Simulation summary

Ga2AlBP4 [Amm2, #38] | DD-RSH-CAM | calculated smallest valence-to-conduction band gap at the same k-point 1.693 eV
SrTiF5 [C2/c, #15] | r2SCANh | maximum atom-resolved spin moment 0.763 Bohr magnetons
ZrTaFe2 [P4/mmm] | PBEsol (remark: doubtful) | electron spin polarization in an energy window around E_F 61.58 %
ScZrZn4Ga2 [P-6m2, #187] | PBEsol | bulk modulus K 97 GPa
Ti2PdIn [P4/mmm, #123] | PBEsol | θ_D^el 319.3 K
Rb2LuGaCl6 [R-3, #148] | PBEsol | highest Gamma-point phonon wavenumber of the calculated cell 274.5 cm⁻¹
Na2ZrBr6 [Fm-3m, #225] | r2SCAN (remark: doubtful) | m_e* 1.38 m0
Sb2AsS2 [C2/m], at 3 GPa | r2SCAN+D3(BJ) | lattice parameter along the a axis 10.54 Å | b 3.917 Å | cell parameter along the c axis 12.05 Å | volumetric mass density 5.605 g/cm3 | ⟨d_NN⟩ 2.457 Å | shortest S–X distance (X in the first shell) 2.434 Å [experimental value: Sb2AsS2 (pääkkönenite, C2/m) at ambient pressure: density 5.21 g/cm³ (calculated from X-ray cell)]